orthorhombic GaAl₄Sb₅ (Imm2, No. 44) / DFT-HSE06 / calculated band gap E_g: 1.61 eV; vs measured: Al0.8Ga0.2Sb (alloy, F-43m): band gap = 1.49 eV (300 K, cast ingot, p-type 8.6e17 to 2.8e18 cm-3, optical)
Mn6CoOs (Cmmm), (110) surface / DFT-r2SCAN / surface energy σ: 2.20 J/m2
HoFeCoGe2 (I-4m2) / DFT-r2SCAN / theoretical density: 8.70 g cm⁻³ / energy above the convex hull of competing phases: 43 meV atom⁻¹ / electronic density of states at the Fermi level N(E_F): 0.39 per eV per atom
tetragonal BaCaTe₄(102) surface (P4/nbm, No. 125) / DFT-r2SCAN / surface energy σ: 0.42 J/m2
orthorhombic Ca₂Sb₂O₇ (Imma, No. 74) / DFT-r2SCAN / formation energy: -2.35 eV atom⁻¹
orthorhombic Lu₂ZnN (Cmcm, No. 63) / the Boltzmann equation for a metal (r2SCAN, scaled by Ziman's formula, with PBEsol's spin-orbit correction) / Ziman resistivity ρ_e-ph at T = 77 K (r²SCAN plus SOC correction, if any): 7.49 μΩ cm
Mg2CdZnS4 (I-42m) / DFT-r2SCAN / lattice thermal conductivity along the a axis at 300 K from the Boltzmann transport equation with r2SCAN: 10.92 W m⁻¹ K⁻¹ / phonon thermal conductivity along b at 300 K from r²SCAN Boltzmann transport calculations: 10.92 W m⁻¹ K⁻¹ / c-axis phonon thermal conductivity κ_ph at T = 300 K (Boltzmann transport equation, r²SCAN meta-GGA): 8.12 W m⁻¹ K⁻¹ / Λ at κ_cum/κ_L = 0.5 (r2SCAN phonon BTE, 300 K): 134.6 nm / lattice contribution to the thermal conductivity at 300 K (directional average, single isotope per element, r2SCAN + BTE): 10.27 W m⁻¹ K⁻¹ / four-phonon scattering fraction for heat-carrying modes at 300 K from the Boltzmann transport equation with r2SCAN: 10.0 %
Cd4ZnTe5 (R3m) / DFT-r2SCAN / calculated minimum direct band gap: 1.14 eV; vs measured: Cd0.8Zn0.2Te (alloy, F-43m): optical gap = 1.57 eV (300 K, transmission cut-on energy, optical transmission)